Computed values

the aqueous cleavage of the Si-N bond of SiF3-NHSiH3 (a cluster model of silicon nitride) by HF (2 further explicit waters, etchant at 1 mol/L, associative path) was studied in PBE0-D3(BJ)/SMD//B3LYP-D4 (remark: this method missed its lab check; in ωB97M-V/SMD it lies below a neighboring minimum, so is no barrier from that side), where its Gibbs energy of the second transition state relative to the separated reactants (H transfer, 25 °C) equals 6.3 kJ/mol.

the wet-etch step in which HF in water breaks the Ge-O bond of the SiGe cluster model GeH(SiH<sub>3</sub>)<sub>2</sub>-OH (explicit solvation by 3 further H2O, 1 mol dm⁻³ etchant, by an associative mechanism) was studied in r2SCAN-D4/SMD//B3LYP-D4 (remark: this method missed its lab check; no saddle was found, so a constrained structure stands in for it), where its Gibbs energy of the second transition state relative to the separated reactants (Ge-O breaks, 25 °C) equals 22.7 kJ/mol.

Ge-O bond breaking by HF(aq) plus H<sub>3</sub>O⁺(aq) in SiGe modeled as a GeH(SiH<sub>3</sub>)<sub>2</sub>-OH cluster (extra explicit H2O: 3, etchant: 1 mol/L, preassociated, mechanism: associative) was studied in LC-ωPBE-D3(BJ)/SMD//B3LYP-D4 (remark: this method missed its lab check; no saddle was found, so a constrained structure stands in for it), where its Gibbs energy of the second transition state relative to the separated reactants (Ge-O breaks, 25 °C) equals 14.7 kJ/mol.

the wet-etch step in which HF in water breaks the Si-N bond of the SiCN cluster model SiF<sub>3</sub>-NHSi(CH<sub>3</sub>)<sub>3</sub> (explicit solvation by 3 further H2O, 1 mol dm⁻³ etchant, by an associative mechanism) was studied in ωB97M-V/SMD//B3LYP-D4 (remark: this method missed its lab check; in ωB97M-V/SMD it lies below a neighboring minimum, so is no barrier from that side), where its Gibbs energy of the second transition state relative to the separated reactants (H transfer, 25 °C) equals 2.0 kJ/mol.

Within ωB97M-V/C-PCM//B3LYP-D4, aqueous Si-Cl bond breaking on post-halogen-etch Si (SiH(SiH<sub>3</sub>)<sub>2</sub>-Cl cluster) with HF as the attacking species (explicit solvation by 3 further H2O, 1 mol dm⁻³ etchant, by an associative mechanism) (remark: this method missed its lab check; in ωB97M-V/SMD it lies below a neighboring minimum, so is no barrier from that side) is found to have a Gibbs energy of the second transition state relative to the separated reactants (H transfer, 25 °C) of 7.4 kJ/mol.

the reaction of the SiGe model cluster Ge(SiH<sub>3</sub>)<sub>2</sub>(OH)-SiH<sub>3</sub> with HF<sub>2</sub>⁻ and NH<sub>4</sub>⁺ in water that breaks the Ge–Si bond (microsolvated by 3 additional H2O, c(preassociated etchant) = 1 mol/L, direct path without an adduct) was studied in LC-ωPBE-D3(BJ)/SMD//B3LYP-D4 (remark: this method missed its lab check; in ωB97M-V/SMD it lies below a neighboring minimum, so is no barrier from that side), where its Gibbs energy of the second transition state relative to the separated reactants (2 H transfers, 25 °C) equals 161.8 kJ/mol.

Sn-O scission by H<sub>3</sub>PO<sub>4</sub>(aq) in Sn(OH)<sub>3</sub>-OSn(OH)<sub>2</sub>CH<sub>3</sub> (Sn-oxo resist cluster model) (3 extra explicit H2O, [etchant] = 1 M, incoming ligand coordinates to the metal first) was studied in LC-ωPBE-D3(BJ)/SMD//B3LYP-D4 (remark: this method missed its lab check; no saddle was found, so a constrained structure stands in for it; includes the metal's uptake of water; the metal may hold too few waters; forms with a further bridge, which can be much lower, were left out), where its Gibbs energy of the second transition state relative to the separated reactants (Sn-O breaks, 25 °C) equals -43.7 kJ/mol.

Within PBE0-D3(BJ)/SMD//B3LYP-D4, Si-N bond breaking by H<sub>3</sub>PO<sub>4</sub>(aq) plus H<sub>3</sub>O⁺(aq) in SiCN modeled as a Si(CH<sub>2</sub>SiH<sub>3</sub>)(OH)<sub>2</sub>-NHSiH<sub>3</sub> cluster (extra explicit H2O: 3, etchant: 1 mol/L, preassociated, mechanism: associative) (remark: this method missed its lab check; in ωB97M-V/SMD it lies below a neighboring minimum, so is no barrier from that side) is found to have a Gibbs energy of the second transition state relative to the separated reactants (Si-N breaks, 25 °C) of 8.6 kJ/mol.

the Si-Br cleavage reaction between the HF<sub>2</sub>⁻ anion and halogen-etched silicon in aqueous media (cluster model: Si(SiH<sub>3</sub>)<sub>3</sub>-Br) (explicit solvation by 6 further H2O, 1 mol dm⁻³ etchant, by an associative mechanism) was studied in LC-ωPBE-D3(BJ)/SMD//B3LYP-D4 (remark: this method missed its lab check; no saddle was found, so a constrained structure stands in for it), where its Gibbs energy of the second transition state relative to the separated reactants (Si-Br breaks, 25 °C) equals -6.7 kJ/mol.

the wet-etch step in which H<sub>3</sub>PO<sub>4</sub> in water breaks the Si-O bond of the SiO<sub>2</sub> cluster model Si(OH)F<sub>2</sub>-OSiH<sub>3</sub> (explicit solvation by 4 further H2O, 1 mol dm⁻³ etchant, by an associative mechanism) was studied in ωB97M-V/SMD//B3LYP-D4 (remark: this method missed its lab check; in ωB97M-V/SMD it lies below a neighboring minimum, so is no barrier from that side), where its Gibbs energy of the second transition state relative to the separated reactants (H transfer, 25 °C) equals 39.3 kJ/mol.

Within ωB97M-V/SMD//B3LYP-D4, the aqueous wet-etch step in which two HF together break the Zr-O bond of the ZrO<sub>2</sub> model Zr(OH)<sub>3</sub>-OZr(OH)<sub>3</sub> (route starting with metal binding of the new group, in 1 M pre-associated etchant with 3 extra explicit solvent waters) (remark: this method missed its lab check; the vibrations don't confirm a saddle; includes the metal's uptake of water; the metal may hold too few waters; forms with a further bridge, which can be much lower, were left out) is found to have a Gibbs energy of the second transition state relative to the separated reactants (H transfer, 25 °C) of -114.1 kJ/mol.

the cleavage of the Si–Si bond in the Si cluster model Si(SiH<sub>3</sub>)F<sub>2</sub>-SiH<sub>3</sub> by aqueous OH⁻ (explicit solvation by 6 further H2O, 1 mol dm⁻³ etchant, by an associative mechanism) was studied in LC-ωPBE-D3(BJ)/SMD//B3LYP-D4 (remark: this method missed its lab check; the vibrations don't confirm a saddle), where its Gibbs energy of the second transition state relative to the separated reactants (Si-Si breaks, 25 °C) equals 0.1 kJ/mol.

Within r2SCAN-D4/SMD//B3LYP-D4, the oxidation of the Al–N bond in the AlN cluster model Al(OH)<sub>2</sub>(H<sub>2</sub>O)-NH<sub>2</sub> by Br<sub>2</sub> in aqueous solution (with 3 extra water molecules treated explicitly, 1 mol L⁻¹ etchant, oxidation via a multistep mechanism) (remark: this method missed its lab check; no saddle was found, so a constrained structure stands in for it; includes the metal's uptake of water; the metal may hold too few waters) is found to have a Gibbs energy of the second transition state relative to the separated reactants (Br-Br breaks, 25 °C) of 37.0 kJ/mol.

the aqueous cleavage of the Ga-P bond of Ga(OH)2(H2O)-PH2 (a cluster model of GaP) by H3PO4 (3 further explicit waters, etchant at 1 mol/L, a path on which the metal first binds the new group) was studied in ωB97M-V/C-PCM//B3LYP-D4 (remark: this method missed its lab check; includes the metal's uptake of water; the metal may hold too few waters), where its Gibbs energy of the second transition state relative to the separated reactants (H transfer, 25 °C) equals 23.0 kJ/mol.

Within ωB97M-V/SMD//B3LYP-D4, oxidation in aqueous solution of the Si-Si bond in Si(OH)<sub>2</sub>-Si on an edge of a ten-silicon-atom cage capped with H, mimicking a (100) face, by H<sub>2</sub>O<sub>2</sub> together with HCl (+3 explicit H2O, [preassociated etchant] = 1 M, stepwise oxidation) (remark: this method missed its lab check; in ωB97M-V/SMD it lies below a neighboring minimum, so is no barrier from that side) is found to have a Gibbs energy of the second transition state relative to the separated reactants (H transfer, 25 °C) of 54.5 kJ/mol.

acid hydrolysis of the Si–C bond in the low-k organosilicate cluster model Si(OH)<sub>3</sub>-CH<sub>3</sub> by aqueous H<sub>3</sub>O⁺ (with 4 extra water molecules treated explicitly, 1 mol L⁻¹ etchant, via a dissociative pathway) was studied in ωB97M-V/C-PCM//B3LYP-D4 (remark: this method missed its lab check; in ωB97M-V/SMD it lies below a neighboring minimum, so is no barrier from that side; probably too high, as the hydronium must stay beside the bond), where its Gibbs energy of the second transition state relative to the separated reactants (H transfer, 25 °C) equals 119.8 kJ/mol.

the wet-etch step in which HF, with H<sub>3</sub>O⁺ present, breaks the Si-Si bond of SiF<sub>2</sub>-Si on an edge of a ten-atom silicon cluster terminated by H (cluster model of the (100) Si face), in aqueous solution (extra explicit H2O: 3, etchant: 1 mol/L, preassociated, mechanism: associative) was studied in LC-ωPBE-D3(BJ)/SMD//B3LYP-D4 (remark: this method missed its lab check; no saddle was found, so a constrained structure stands in for it), where its Gibbs energy of the second transition state relative to the separated reactants (Si-Si breaks, 25 °C) equals 119.6 kJ/mol.

Within ωB97M-V/SMD//B3LYP-D4, the aqueous cleavage of the Si-N bond of Si(NH2)F2-N(SiH3)2 (a cluster model of silicon nitride) by H2F3⁻ (3 further explicit waters, etchant at 1 mol/L, associative path) (remark: this method missed its lab check; in ωB97M-V/SMD it lies below a neighboring minimum, so is no barrier from that side) is found to have a Gibbs energy of the second transition state relative to the separated reactants (2 H transfers, 25 °C) of -5.6 kJ/mol.

acidic Ge–O hydrolysis (cluster: Ge(OGeH<sub>3</sub>)<sub>2</sub>(OH)-OGeH<sub>3</sub>, model for: GeO<sub>2</sub>, etchant: aq. H<sub>3</sub>O⁺) (explicit solvation by 3 further H2O, 1 mol dm⁻³ etchant, by an associative mechanism) was studied in r2SCAN-D4/SMD//B3LYP-D4 (remark: this method missed its lab check; in ωB97M-V/SMD it lies below a neighboring minimum, so is no barrier from that side; probably too high, as the hydronium must stay beside the bond), where its Gibbs energy of the second transition state relative to the separated reactants (H transfer, 25 °C) equals 38.3 kJ/mol.

Within ωB97M-V/C-PCM//B3LYP-D4, the cleavage of the Si-N bond in SiF<sub>3</sub>-N(SiH<sub>3</sub>)<sub>2</sub> (a Si3N4 model cluster) by aqueous F⁻ (without additional explicit water molecules, etchant 1 mol L⁻¹, associative route) (remark: this method missed its lab check; no saddle was found, so a constrained structure stands in for it; in ωB97M-V/SMD it lies below a neighboring minimum, so is no barrier from that side; with so few waters the separated reactants lie too high, so the etchant seems too reactive) is found to have a Gibbs energy of the second transition state relative to the separated reactants (Si-N breaks, 25 °C) of 45.5 kJ/mol.

aqueous OH⁻ cleaving the Si-Si bond of Si(OH)<sub>3</sub>-SiH<sub>2</sub>PH<sub>2</sub> (phosphorus-doped Si, cluster model) (explicit solvation by 3 further H2O, 1 mol dm⁻³ etchant, by an associative mechanism) was studied in PBE0-D3(BJ)/SMD//B3LYP-D4 (remark: this method missed its lab check; in ωB97M-V/SMD it lies below a neighboring minimum, so is no barrier from that side), where its Gibbs energy of the second transition state relative to the separated reactants (Si-Si breaks, 25 °C) equals 18.9 kJ/mol.

the wet-etch step in which H<sub>3</sub>PO<sub>4</sub> in water breaks the Sn-O bond of the SnO<sub>2</sub> cluster model Sn(OH)F<sub>2</sub>-OSn(OH)<sub>3</sub> (3 extra explicit H2O, [etchant] = 1 M, incoming ligand coordinates to the metal first) was studied in PBE0-D3(BJ)/SMD//B3LYP-D4 (remark: this method missed its lab check; no saddle was found, so a constrained structure stands in for it; includes the metal's uptake of water; the metal may hold too few waters; forms with a further bridge, which can be much lower, were left out), where its Gibbs energy of the second transition state relative to the separated reactants (Sn-O breaks, 25 °C) equals -92.1 kJ/mol.

Within PBE0-D3(BJ)/SMD//B3LYP-D4, neutral In–P bond hydrolysis in In(OH)<sub>2</sub>(H<sub>2</sub>O)–PH<sub>2</sub> (InP cluster model) in water (hydrolytic cleavage in neat water with 3 additional explicit waters) (remark: this method missed its lab check; no saddle was found, so a constrained structure stands in for it; includes the metal's uptake of water; the metal may hold too few waters) is found to have a Gibbs energy of the second transition state relative to the separated reactants (In-P breaks, 25 °C) of 38.0 kJ/mol.

the aqueous cleavage of the Si-O bond of SiF3-OSn(OH)3 (a cluster model of a silicate of Sn) by water (3 further explicit waters, in pure water, associative path) was studied in ωB97M-V/C-PCM//B3LYP-D4 (remark: this method missed its lab check; in ωB97M-V/SMD it lies below a neighboring minimum, so is no barrier from that side; includes the metal's uptake of water; the metal may hold too few waters; forms with a further bridge, which can be much lower, were left out), where its Gibbs energy of the second transition state relative to the separated reactants (H transfer, 25 °C) equals -32.7 kJ/mol.

Within ωB97M-V/C-PCM//B3LYP-D4, the oxidation of the Cd–S bond in the CdS cluster model Cd(OH)(H<sub>2</sub>O)<sub>2</sub>-SH by H<sub>2</sub>O<sub>2</sub> in aqueous solution (with 3 extra water molecules treated explicitly, 1 mol L⁻¹ etchant, oxidation via a multistep mechanism) (remark: this method missed its lab check; probably too high, as this functional overestimates saddles with a long O-O bond; includes the metal's uptake of water; the metal may hold too few waters) is found to have a Gibbs energy of the second transition state relative to the separated reactants (S-O forms, Cd-S breaks, O-O breaks and H transfer, 25 °C) of 112.0 kJ/mol.

the reaction Si(SiH<sub>3</sub>)<sub>2</sub>(OH)-SiH<sub>3</sub> + H2O (Si-Si cleavage, aqueous, Si cluster model) (model with 6 extra explicit waters, reacting associatively in pure water) was studied in PBE0-D3(BJ)/SMD//B3LYP-D4 (remark: this method missed its lab check), where its Gibbs energy of the second transition state relative to the separated reactants (H transfer, 25 °C) equals 87.7 kJ/mol.

rupture of the Si–N linkage of Si(CH<sub>3</sub>)(NH<sub>2</sub>)<sub>2</sub>-NHSiH<sub>3</sub> (a molecular model of SiCN) on attack by HF together with H<sub>3</sub>PO<sub>4</sub> in water (extra explicit H2O: 3, etchant: 1 mol/L, preassociated, mechanism: associative) was studied in LC-ωPBE-D3(BJ)/SMD//B3LYP-D4 (remark: this method missed its lab check; in ωB97M-V/SMD it lies below a neighboring minimum, so is no barrier from that side), where its Gibbs energy of the second transition state relative to the separated reactants (H transfer, 25 °C) equals -48.4 kJ/mol.

Within ωB97M-V/SMD//B3LYP-D4, the reaction in which HCl cleaves the Sn–N bond of SnF<sub>3</sub>-NHSn(OH)<sub>3</sub>, a model fragment of an oxidised tin nitride surface, in an aqueous medium (route starting with metal binding of the new group, in 1 M pre-associated etchant with 3 extra explicit solvent waters) (remark: this method missed its lab check; no saddle was found, so a constrained structure stands in for it; includes the metal's uptake of water; the metal may hold too few waters; forms with a further bridge, which can be much lower, were left out) is found to have a Gibbs energy of the second transition state relative to the separated reactants (Sn-N breaks, 25 °C) of -118.2 kJ/mol.

Within PBE0-D3(BJ)/SMD//B3LYP-D4, the aqueous cleavage of the B-N bond of B(NH2)2-NHB(NH2)2 (a cluster model of boron nitride) by water (3 further explicit waters, in pure water, associative path) (remark: this method missed its lab check; in ωB97M-V/SMD it lies below a neighboring minimum, so is no barrier from that side) is found to have a Gibbs energy of the second transition state relative to the separated reactants (H transfer, 25 °C) of 34.8 kJ/mol and a Gibbs energy of the third transition state relative to the separated reactants (H transfer, 25 °C) of 33.1 kJ/mol.

Within ωB97M-V/C-PCM//B3LYP-D4, the aqueous cleavage of the In-O bond of In(OH)2(H2O)-OZn(OH)(H2O)2 (a cluster model of an oxide of In, Ga, Zn or Sn, such as IGZO or ITO) by H2O2 (keeping its O-O bond) (3 extra explicit H2O, [etchant] = 1 M, incoming ligand coordinates to the metal first) (remark: this method missed its lab check; in ωB97M-V/SMD it lies below a neighboring minimum, so is no barrier from that side; includes the metal's uptake of water; the metal may hold too few waters; forms with a further bridge, which can be much lower, were left out) is found to have a Gibbs energy of the second transition state relative to the separated reactants (H transfer, 25 °C) of -26.6 kJ/mol.

the aqueous cleavage of the Ti-N bond of Ti(OOH)(OH)2-NHTi(OH)3 (a cluster model of titanium nitride in peroxide) by HF2⁻ (3 extra explicit H2O, [etchant] = 1 M, incoming ligand coordinates to the metal first) was studied in ωB97M-V/C-PCM//B3LYP-D4 (remark: this method missed its lab check; no saddle was found, so a constrained structure stands in for it; a structure keeps a stray imaginary mode; includes the metal's uptake of water; the metal may hold too few waters; forms with a further bridge, which can be much lower, were left out), where its Gibbs energy of the second transition state relative to the separated reactants (Ti-N breaks, 25 °C) equals -38.8 kJ/mol.

Within PBE0-D3(BJ)/SMD//B3LYP-D4, the wet-etch step in which aqueous F⁻ breaks the Si-O bond of the SiGe cluster model SiH(GeH<sub>3</sub>)<sub>2</sub>-OH (explicit solvation by 3 further H2O, 1 mol dm⁻³ etchant, by an associative mechanism) (remark: this method missed its lab check; in ωB97M-V/SMD it lies below a neighboring minimum, so is no barrier from that side) is found to have a Gibbs energy of the second transition state relative to the separated reactants (Si-O breaks and 2 H transfers, 25 °C) of 86.5 kJ/mol.